Calculated properties

crystal	system	theory	remark	Fermi-contact hyperfine coupling a for silicon-29 [MHz]	b(²⁹Si) (A∥ = a + 2b) [MHz]
β-trisilicon tetranitride	substitutional tantalum on the silicon site, charge 0, spin 1/2, about Cs symmetry, nucleus: Si with 4 N at 1.70 to 1.73 Å, 3.2 Å from the atom with the most spin	PBEsol on HSE06 geometries	the isotropic part lacks core polarization	-29.7	-2.03